Computed values

When an In atom (with a share of the trapped electrons; neighbours O at 2.15, 2.15, 2.22, 2.23 and 2.50 Å; nearest metal In at 2.98 Å; 2.0 Å from the defect) at an O vacancy holding one H (charge -1; as H on metal; the missing O was bonded to 2 Ga and 1 Zn; nearest metals In at 2.0 Å, In at 2.1 Å, In at 2.4 Å, Ga at 2.8 Å and Ga at 3.5 Å) in InGaZnO$_{4}$ in the amorphous state is calculated with HSE06 ΔSCF on r2SCAN geometries (remark: not checked against measurements; a learned potential made the glass; it may ionize in a larger cell; metals trap two of the electrons, and in HSE06 such forms are almost never as stable as charge +1; without the cell's charged background, about 0.2 eV higher per unit of positive charge), the ΔBE(In 3d) relative to the In mean in the defect-free film is -0.50 eV.

When an In atom (neighbours O at 2.05, 2.15, 2.16 and 2.18 Å; H at 1.84 Å; nearest metal In at 3.21 Å; 1.84 Å from the defect) at interstitial H (charge -1; as H on metal; nearest metals In at 1.8 Å, In at 1.9 Å, Ga at 3.1 Å, Ga at 3.3 Å and In at 3.3 Å) in amorphous In-Ga-Zn oxide (In:Ga:Zn = 10:1:1) is calculated with HSE06 ΔSCF on r2SCAN geometries (remark: not checked against measurements; a learned potential made the glass; usually not the lowest form at this charge; includes a lasting rearrangement of the glass; without the cell's charged background, about 0.2 eV higher per unit of positive charge), the ΔBE(In 3d) relative to the In mean in the defect-free film is -0.17 eV.

We ran HSE06 ΔSCF on r2SCAN geometries on an In atom (neighbours O at 2.10, 2.14, 2.19, 2.20, 2.22 and 2.30 Å; nearest metal Zn at 2.96 Å) in amorphous In-Ga-Zn oxide (In:Ga:Zn = 1:1:2) (defect-free, quenched sample 1) (remark: not checked against measurements; a learned potential made the glass) and found that its ΔBE(In 3d) relative to the In mean in the defect-free film is -0.32 eV.

When As replacing In (AsIn) in zinc-blende InP [#216] (charge 0, atom: In with 4 P at 2.55 to 2.57 Å, 4.2 Å from the defect) is calculated with HSE06 ΔSCF on r2SCAN geometries (remark: such values missed their lab check, which had only other elements; one k-point can split like atoms by about 0.3 eV), the In 3d BE shift vs. pristine crystal is 0.02 eV.

We ran HSE06 ΔSCF on r2SCAN geometries on an In atom (with a share of the trapped electrons; neighbours O at 2.07, 2.13, 2.27 and 2.34 Å; nearest metal In at 2.97 Å; 1.72 Å from the defect) at an O vacancy (charge 0; the missing O was bonded to 4 In; nearest metals In at 1.7 Å, In at 2.1 Å, In at 2.2 Å, In at 2.4 Å and Ga at 3.4 Å) in amorphous In-Ga-Zn oxide (In:Ga:Zn = 3:1:2) (remark: not checked against measurements; a learned potential made the glass; includes a lasting rearrangement of the glass) and found that its ΔBE(In 3d) relative to the In mean in the defect-free film is -0.75 eV.

We ran r2SCAN ΔSCF on an In atom (with a share of the trapped electrons; neighbours O at 2.11, 2.14, 2.16 and 2.16 Å; nearest metal In at 2.80 Å; 5.32 Å from the defect) at interstitial H (charge -1; as a hydroxyl; nearest metals Ga at 2.4 Å, Ga at 2.6 Å, Zn at 2.6 Å, In at 2.7 Å and In at 2.8 Å) in non-crystalline In–Ga–Zn oxide with [In]:[Ga]:[Zn] = 5:1:3 (remark: not checked against measurements; a learned potential made the glass; it may ionize in a larger cell; metals trap two of the electrons, and in HSE06 such forms are almost never as stable as charge +1; includes a lasting rearrangement of the glass; without the cell's charged background, about 0.2 eV higher per unit of positive charge) and found that its ΔBE(In 3d) relative to the In mean in the defect-free film is -0.60 eV.

We ran r2SCAN ΔSCF on an In atom (neighbours O at 2.01, 2.08, 2.27 and 2.28 Å; H at 1.87 Å; nearest metal Zn at 2.99 Å; 1.87 Å from the defect) at an O vacancy holding one H (charge +1; as H on metal; the missing O was bonded to 4 In; nearest metals In at 2.1 Å, In at 2.2 Å, In at 2.2 Å, In at 2.4 Å and Zn at 3.5 Å) in amorphous In-Zn-O with In:Zn = 1:1 (remark: not checked against measurements; a learned potential made the glass; without the cell's charged background, about 0.2 eV higher per unit of positive charge) and found that its ΔBE(In 3d) relative to the In mean in the defect-free film is 0.17 eV.

When an In atom (with a share of the trapped electrons; neighbours O at 2.11, 2.13, 2.16 and 2.65 Å; nearest metal In at 2.78 Å; 4.52 Å from the defect) at interstitial H (charge -1; as a hydroxyl; nearest metals Zn at 2.4 Å, In at 2.6 Å, In at 2.8 Å, In at 2.9 Å and In at 3.1 Å) in non-crystalline In–Ga–Zn oxide with [In]:[Ga]:[Zn] = 5:1:6 is calculated with HSE06 ΔSCF on r2SCAN geometries (remark: not checked against measurements; a learned potential made the glass; metals trap two of the electrons, and in HSE06 such forms are almost never as stable as charge +1; includes a lasting rearrangement of the glass; without the cell's charged background, about 0.2 eV higher per unit of positive charge), the ΔBE(In 3d) relative to the In mean in the defect-free film is -0.22 eV.

When an In atom (neighbours O at 2.12, 2.16, 2.17, 2.20 and 2.33 Å; H at 1.90 Å; nearest metal In at 3.21 Å; 1.9 Å from the defect) at an O vacancy holding two H (charge 0; as two H on metals; the missing O was bonded to 4 In; nearest metals In at 2.0 Å, In at 2.2 Å, In at 2.3 Å, In at 2.6 Å and In at 3.7 Å) in In$_{2}$O$_{3}$ in the amorphous state is calculated with HSE06 ΔSCF on r2SCAN geometries (remark: not checked against measurements; a learned potential made the glass), the ΔBE(In 3d) relative to the In mean in the defect-free film is 0.13 eV.

When an In atom (neighbours O at 2.08, 2.13, 2.14, 2.20 and 2.24 Å; nearest metal Zn at 2.88 Å) in amorphous In-Zn oxide (In:Zn = 1:2) (defect-free, quenched sample 2) is calculated with LAK ΔSCF on r2SCAN geometries (remark: not checked against measurements; a learned potential made the glass), the ΔBE(In 3d) relative to the In mean in the defect-free film is 0.14 eV.

When a metal with a share of the trapped electrons at an O vacancy holding one H (charge -1; with two electrons trapped on metals) in amorphous In-Ga-O with In:Ga = 3:1 is calculated with HSE06 ΔSCF on r2SCAN geometries (remark: not checked against measurements; a learned potential made the glass; without the cell's charged background, about 0.2 eV higher per unit of positive charge; most sites may ionize in a larger cell; some sites include a lasting rearrangement of the glass; most sites are probably less stable than at charge +1), the mean In 3d core-level binding-energy shift over 11 In sites (relative to the In mean in the defect-free film) is -0.51 eV, the minimum In 3d core-level shift (CLS) across 11 In sites, referenced to the mean In binding energy in the defect-free film is -0.89 eV and the In 3d binding energy minus its mean over In atoms in the defect-free film, highest of 11 sites where the atom in question is In is 0.25 eV.

When an In atom (with a share of the trapped electrons; neighbours O at 2.16, 2.17 and 2.38 Å; nearest metal Zn at 2.71 Å; 5.19 Å from the defect) at interstitial H (charge -1; as a hydroxyl; nearest metals In at 2.5 Å, In at 2.7 Å, Zn at 2.8 Å, Zn at 2.8 Å and In at 2.9 Å) in amorphous In-Ga-Zn oxide (In:Ga:Zn = 2:1:1) is calculated with LAK ΔSCF on r2SCAN geometries (remark: not checked against measurements; a learned potential made the glass; the structure isn't a minimum in HSE06; metals trap two of the electrons, and in HSE06 such forms are almost never as stable as charge +1; includes a lasting rearrangement of the glass; without the cell's charged background, about 0.2 eV higher per unit of positive charge), the ΔBE(In 3d) relative to the In mean in the defect-free film is -0.31 eV.

When an In atom (with a share of the trapped electrons; neighbours O at 2.12, 2.13, 2.13 and 2.14 Å; nearest metal In at 2.89 Å; 2.88 Å from the defect) at interstitial H (charge -1; as a hydroxyl; nearest metals Zn at 2.4 Å, Zn at 2.4 Å, Ga at 2.5 Å, Zn at 2.6 Å and Ga at 2.8 Å) in non-crystalline In–Ga–Zn oxide with [In]:[Ga]:[Zn] = 4:2:3 is calculated with HSE06 ΔSCF on r2SCAN geometries (remark: not checked against measurements; a learned potential made the glass; it may ionize in a larger cell; metals trap two of the electrons, and in HSE06 such forms are almost never as stable as charge +1; without the cell's charged background, about 0.2 eV higher per unit of positive charge), the ΔBE(In 3d) relative to the In mean in the defect-free film is -0.53 eV.

When an In atom (with a share of the trapped electrons; neighbours O at 2.12, 2.17, 2.26 and 2.28 Å; nearest metal Ga at 2.64 Å; 1.74 Å from the defect) at an O vacancy (charge 0; the missing O was bonded to 1 In and 2 Ga; nearest metals Ga at 1.4 Å, In at 1.7 Å, Ga at 2.9 Å, Zn at 3.3 Å and Ga at 3.4 Å) in amorphous In-Ga-Zn oxide (In:Ga:Zn = 1:2:1) is calculated with r2SCAN ΔSCF (remark: not checked against measurements; a learned potential made the glass), the ΔBE(In 3d) relative to the In mean in the defect-free film is -0.54 eV.